Simulation summary

| Compound | Space group | Case | Functional | Remark | Result |
|---|---|---|---|---|---|
| the transition state of the gas-phase silylation ZnCl2 + Si2H6 → Zn(SiH3)Cl + SiH3Cl | - | singlet path | ωB97X-D3(BJ) | - | magnitude of the imaginary vibrational frequency 263 cm-1; Zn–Si bond length (additional bond between the reactants) 2.61 Å; Mayer bond index of the additional Zn–Si bond joining the two reactants 0.30; Hirshfeld charge of the first reactant fragment -0.06 e |
| OH-covered m-HfO2(-111) with 2.3 nm⁻² on-top and 2.3 nm⁻² bridge-bonded OH, after one-for-one Br-for-OH exchange of 4.6 OH nm⁻² | - | removal of one surface atom as HfBr4(g), cell area 1.31 nm² | rev-vdW-DF2//r2SCAN+rVV10 | not checked against measurements; an upper bound | ΔE_removal at the most favorable site found, with any ligands drawn from the surface 6.97 eV |
| bare Mo(110) | - | MoO2Cl2 adsorbed on a full inhibitor layer of 1-hexyne (bound by BuCCH → C6H9* + ½ H2; 5.9 per nm²), 1.54 nm² cell | rev-vdW-DF2//r2SCAN+rVV10 | not checked against measurements | molecular E_ads, negative for exothermic adsorption -0.39 eV |
| tetragonal hafnium(IV) silicate | I41/amd | P(O) center | HSE06 | not checked against measurements | emission linewidth at 300 K for hole capture by the -1 charge state 0.67 eV |
| cubic trinickel silicide | Pm-3m | nitrogen trapped by the silicon vacancy, N coordinated by 1 Si and 4 Ni, vacancy formation energy included, N referenced to N2 gas and removed Si to elemental Si | PBEsol on rescaled r2SCAN geometries | not checked against measurements | E_sol (no ZPE) 4.72 eV; E_sol incl. r2SCAN ZPE 4.75 eV |
| solid Ti(C13H14)(OMe)(Me) (C13H14 has SMILES CC(C)(c1ccc[cH-]1)c1ccc[cH-]1) | - | molecular crystal, space group P21/c, 4 formula units per primitive cell, hypothetical packing copied from the Zr analogue | rev-vdW-DF2 | - | mean distance between bonded titanium and oxygen atoms 1.844 Å; mean distance between bonded titanium and carbon atoms 2.390 Å; shortest C···H contact between neighbouring molecules 2.67 Å; shortest O···H contact between neighbouring molecules 2.42 Å; intermolecular d_min(H···H) 2.14 Å |
| diamond cubic elemental silicon | Fd-3m | Mn(i) center, spin-polarized, total moment 5 μB at charge state +2 and 4 μB at charge state +1 | r²SCAN | such energies were too low in their lab check | Eem for electron capture at q = +2 (vertical, if radiative) 0.68 eV; vertical absorption energy for exciting a valence band electron to the defect at charge +2 0.09 eV |
| N2H4* → NH2NH* + H* on Ir(111) precovered with 13.6 F/nm² | - | A = 1.03 nm² | optB88-vdW//rev-vdW-DF2 | not checked against measurements | reaction energy at infinite separation of the adsorbed species 1.22 eV |
| LuRu | Pm-3m | r2SCAN structure | r2SCAN with spin–orbit coupling + Boltzmann transport with a constant relaxation time | the same calculation in r2SCAN missed its lab check on Hall coefficients for a constant mean free path | ordinary Hall effect (OHE) coefficient at 295 K (weak field, negative for electrons) 0.493 ×10⁻¹⁰ m³/C |
| InGaZnO4 (amorphous, low density, 5.24 g/cm³) | - | O atom (bonded to 2 In and 1 Ga; 2.69 Å from the defect) at an O vacancy holding two H (charge 0; as two H on metals; the missing O was bonded to 2 In and 1 Ga; nearest metals Ga at 1.8 Å, In at 2.3 Å, In at 2.4 Å, Ga at 3.2 Å and Ga at 3.4 Å) | LAK on r2SCAN geometries | such values missed their lab check; a learned potential made the glass | ¹⁷O quadrupole coupling constant (C_Q) 3.58 MHz |
| gas-phase reaction SiCl(CH3)3 + Si(NH2)(OSiH3)3 → Si(CH3)3(NHSi(OSiH3)3) + HCl | - | second reactant: a molecular model of an amino group on oxide; surface modeled: silicon oxynitride | PW6B95-D3(BJ)//ωB97X-D3(BJ) | not checked against measurements | molar reaction enthalpy ΔrH at T = 298 K 34.3 kJ mol⁻¹ |
| Si3N4(0001) (β phase, NH2: 6.0 nm⁻², NH: 6.0 nm⁻²) | - | Si atom (in Cl2HSi; bonded to H and 2 Cl, and to N of the surface) of the adsorbed product of the step N-H* + SiHCl3 → N-SiHCl2* + HCl, adsorbed at an areal density of 0.67/nm² | HSE06 ΔSCF on r2SCAN+rVV10 geometries | its lab check passed, but had no case like this; the product may have lower forms | Si 2p3/2 core ionization energy (relative to the vacuum level of the surface with no adsorbate, calibrated using one experimental peak) 106.72 eV; EB(Si 2p3/2) − EB(substrate Si 2p3/2) 2.04 eV |
| monoclinic ZrO2 | P21/c | F on O's site next to interstitial H, charge 0, on the O site with 3 Zr at 2.05 to 2.16 Å, atom: Zr with 1 H at 2.01 Å, 6 O at 2.10 to 2.26 Å and 1 F at 2.20 Å, 2.0 Å from the defect | r2SCAN ΔSCF | such values missed their lab check, which had only other elements | Zr 3d XPS chemical shift relative to the defect-free host -0.08 eV; initial-state Zr 3d binding-energy shift with respect to the pristine crystal 0.08 eV; screening contribution to the Zr 3d binding-energy shift with respect to the pristine crystal -0.16 eV |
| F adatom on the Si-terminated (110) surface of Mo5Si3 | - | - | detailed balance with unit sticking on r2SCAN+rVV10//rev-vdW-DF2 | the same calculation in rev-vdW-DF2 missed its lab check on binding energies | common logarithm of the desorption rate coefficient k_des in s⁻¹ at 200 °C -37.3; common logarithm of the desorption rate coefficient k_des in s⁻¹ at 300 °C -28.3; common logarithm of the desorption rate coefficient k_des in s⁻¹ at 400 °C -21.9 |
| the gas-phase ligand exchange Ti(N(CH3)2)4 + SiH2Cl2 → Ti(N(CH3)2)3Cl + SiH2ClN(CH3)2 | - | - | transition-state theory with Eckart tunneling on PBE0-D3(BJ)//ωB97X-D3(BJ) | not checked against measurements; overstated, as the saddle lies below the reactants | log₁₀[k∞(100 °C)/(cm³ molec⁻¹ s⁻¹)] -17.6; log₁₀[k∞(200 °C)/(cm³ molec⁻¹ s⁻¹)] -17.4; log₁₀[k∞(300 °C)/(cm³ molec⁻¹ s⁻¹)] -17.3; log₁₀[k∞(400 °C)/(cm³ molec⁻¹ s⁻¹)] -17.1 |
| α-PbO2-like TiO2 with Hf occupying 5 of the Ti sites in 8 formula units | - | 1 SQS cell, stress = 0 | HSE06 on r2SCAN+rVV10 geometries | the same calculation in r2SCAN+rVV10 missed its lab check; these methods wrongly put other TiO2 phases below rutile; the α-PbO2-type cell's phonons weren't tested | total energy referenced to the rutile polymorph -19.9 meV per formula unit |